DFT results

formula	space group	theory	remark	ΔH_mix relative to Bi₂Pd (I4/mmm) and Bi₂Rh (I4/mmm) [meV/atom]
Bi8PdRh3	C2/m	PET-MAD-S 1.6 (machine-learned potential)	doubtful: the cell and its end members may not have kept one structure	-1.183